r2SCAN gives Ni4Nb5As4 (space group #87) a ratio of absorption cross-section to particle volume for a small sphere suspended in water at wavelengths of 400 to 700 nm of 12 μm²/μm³ and a ratio of absorption cross-section to particle volume for a small sphere suspended in water at wavelengths of 700 to 1350 nm of 4.3 μm²/μm³.

r2SCAN predicts that AuCu4Sc (space group #216) has a ratio of absorption cross-section to particle volume for a small sphere suspended in water at wavelengths of 400 to 700 nm of 17 μm²/μm³ and a ratio of absorption cross-section to particle volume for a small sphere suspended in water at wavelengths of 700 to 1350 nm of 7.8 μm²/μm³.

r2SCAN predicts that SnZr2Sb2 (space group #127) has a ratio of absorption cross-section to particle volume for a small sphere suspended in water at wavelengths of 400 to 700 nm of 11 μm²/μm³ and a ratio of absorption cross-section to particle volume for a small sphere suspended in water at wavelengths of 700 to 1350 nm of 4.9 μm²/μm³.

r2SCAN predicts that PdBaGeSi2 (space group #107) has a ratio of absorption cross-section to particle volume for a small sphere suspended in water at wavelengths of 400 to 700 nm of 14 μm²/μm³ and a ratio of absorption cross-section to particle volume for a small sphere suspended in water at wavelengths of 700 to 1350 nm of 6.2 μm²/μm³.

r2SCAN+rVV10 predicts that Sr2GaSnBi (space group Pmmn) has a ratio of absorption cross-section to particle volume for a small sphere suspended in water at wavelengths of 400 to 700 nm of 14 μm²/μm³ and a ratio of absorption cross-section to particle volume for a small sphere suspended in water at wavelengths of 700 to 1350 nm of 5.8 μm²/μm³.

r2SCAN predicts that Sc4C2PS (space group #187) has a ratio of absorption cross-section to particle volume for a small sphere suspended in water at wavelengths of 400 to 700 nm of 18 μm²/μm³ and a ratio of absorption cross-section to particle volume for a small sphere suspended in water at wavelengths of 700 to 1350 nm of 8.8 μm²/μm³.

r2SCAN gives WTaTi3 (space group #12) a ratio of absorption cross-section to particle volume for a small sphere suspended in water at wavelengths of 400 to 700 nm of 13 μm²/μm³ and a ratio of absorption cross-section to particle volume for a small sphere suspended in water at wavelengths of 700 to 1350 nm of 4.9 μm²/μm³.

r2SCAN gives YB2C2 (space group #140) a ratio of absorption cross-section to particle volume for a small sphere suspended in water at wavelengths of 400 to 700 nm of 19 μm²/μm³ and a ratio of absorption cross-section to particle volume for a small sphere suspended in water at wavelengths of 700 to 1350 nm of 22 μm²/μm³.

r2SCAN predicts that Zn2Mg4ScY (space group #115) has a ratio of absorption cross-section to particle volume for a small sphere suspended in water at wavelengths of 400 to 700 nm of 15 μm²/μm³ and a ratio of absorption cross-section to particle volume for a small sphere suspended in water at wavelengths of 700 to 1350 nm of 5.4 μm²/μm³.

r2SCAN predicts that ZnPd2NiSc4 (space group #166) has a ratio of absorption cross-section to particle volume for a small sphere suspended in water at wavelengths of 400 to 700 nm of 26 μm²/μm³ and a ratio of absorption cross-section to particle volume for a small sphere suspended in water at wavelengths of 700 to 1350 nm of 8.7 μm²/μm³.

r2SCAN gives scandium digermanide (space group #63) a ratio of absorption cross-section to particle volume for a small sphere suspended in water at wavelengths of 400 to 700 nm of 15 μm²/μm³ and a ratio of absorption cross-section to particle volume for a small sphere suspended in water at wavelengths of 700 to 1350 nm of 4.7 μm²/μm³.

r2SCAN gives Ni4YB2 (space group #136) a ratio of absorption cross-section to particle volume for a small sphere suspended in water at wavelengths of 400 to 700 nm of 16 μm²/μm³ and a ratio of absorption cross-section to particle volume for a small sphere suspended in water at wavelengths of 700 to 1350 nm of 3.7 μm²/μm³.